RbLiMgSe₂ in No. 119 by PET-OMAD-S (machine-learned potential) → C44 8.49 GPa, ν (Hill average) 0.257, aggregate compressional wave velocity VP 3.427 km/s, transverse sound velocity vt of the polycrystalline aggregate 1.959 km/s, elastic Debye temperature θD 220.2 K
LiYOS in P4/nmm by PET-MAD-S 1.6+D3(BJ) (machine-learned potential) → C44 23.67 GPa, ν (Hill average) 0.259, aggregate compressional wave velocity VP 5.768 km/s, transverse sound velocity vt of the polycrystalline aggregate 3.290 km/s, elastic Debye temperature θD 437.4 K
ZnInAsS in R3m by PET-OMAD-S (machine-learned potential) → C44 22.43 GPa, ν (Hill average) 0.306, aggregate compressional wave velocity VP 4.348 km/s, transverse sound velocity vt of the polycrystalline aggregate 2.297 km/s, elastic Debye temperature θD 265.2 K
CsErTe₂ in No. 166 by MACE-MPA-0 (machine-learned potential) (remark: not the ground state) → C44 14.52 GPa, ν (Hill average) 0.252, aggregate compressional wave velocity VP 2.812 km/s, transverse sound velocity vt of the polycrystalline aggregate 1.620 km/s, elastic Debye temperature θD 156.9 K
Ti₅WC₃ in No. 156 by MACE-MPA-0 (machine-learned potential) → C44 12.16 GPa, ν (Hill average) 0.373, aggregate compressional wave velocity VP 5.972 km/s, transverse sound velocity vt of the polycrystalline aggregate 2.689 km/s, elastic Debye temperature θD 384.6 K
TaTiCo6 in P4/mmm by MACE-MPA-0 (machine-learned potential) → C44 142.8 GPa, ν (Hill average) 0.300, aggregate compressional wave velocity VP 5.799 km/s, transverse sound velocity vt of the polycrystalline aggregate 3.100 km/s, elastic Debye temperature θD 451.2 K
CuRh₂Pt in No. 119 by SevenNet-l3i5 (machine-learned potential) → C44 89.28 GPa, ν (Hill average) 0.368, aggregate compressional wave velocity VP 4.582 km/s, transverse sound velocity vt of the polycrystalline aggregate 2.094 km/s, elastic Debye temperature θD 290.3 K
Gd₃ScS in No. 221 by HSE06 → C44 27.33 GPa, maximum local spin moment 7.319 μ_B, ν (Hill average) 0.242, aggregate compressional wave velocity VP 4.168 km/s, transverse sound velocity vt of the polycrystalline aggregate 2.432 km/s, elastic Debye temperature θD 256.6 K
MgYPt2 in Fm-3m by LDA → C44 36.97 GPa, ν (Hill average) 0.419, aggregate compressional wave velocity VP 3.716 km/s, transverse sound velocity vt of the polycrystalline aggregate 1.390 km/s, elastic Debye temperature θD 179.7 K
Sn3S4Se2 in P3m1 by MACE-MPA-0+D3(BJ) (machine-learned potential) → C44 9.78 GPa, ν (Hill average) 0.249
YCuZnAl₂ in No. 107 by PET-MAD-S 1.6 (machine-learned potential) → C44 56.60 GPa, ν (Hill average) 0.262, aggregate compressional wave velocity VP 5.426 km/s, transverse sound velocity vt of the polycrystalline aggregate 3.081 km/s, elastic Debye temperature θD 391.4 K
Mg₂HgSSe₂ in No. 156 by SevenNet-0 (machine-learned potential) → C44 9.14 GPa, ν (Hill average) 0.371, aggregate compressional wave velocity VP 3.657 km/s, transverse sound velocity vt of the polycrystalline aggregate 1.658 km/s, elastic Debye temperature θD 185.6 K
Zr₃C₂As in No. 194 by PET-OMat-S (machine-learned potential) → C44 134.9 GPa, ν (Hill average) 0.239, aggregate compressional wave velocity VP 6.891 km/s, transverse sound velocity vt of the polycrystalline aggregate 4.037 km/s, elastic Debye temperature θD 536.8 K
SrAg2Al3 in P6/mmm by PET-OMAD-S (machine-learned potential) → C44 44.25 GPa, ν (Hill average) 0.251, aggregate compressional wave velocity VP 4.891 km/s, transverse sound velocity vt of the polycrystalline aggregate 2.820 km/s, elastic Debye temperature θD 345.0 K
ZnHg3SeTe3 in R3m by PET-MAD-S 1.6 (machine-learned potential) → C44 13.28 GPa, ν (Hill average) 0.332, aggregate compressional wave velocity VP 2.962 km/s, transverse sound velocity vt of the polycrystalline aggregate 1.485 km/s, elastic Debye temperature θD 156.1 K
CaMgLaAg in No. 99 by PET-OMat-S (machine-learned potential) → C44 21.80 GPa, ν (Hill average) 0.292, aggregate compressional wave velocity VP 3.517 km/s, transverse sound velocity vt of the polycrystalline aggregate 1.907 km/s, elastic Debye temperature θD 206.1 K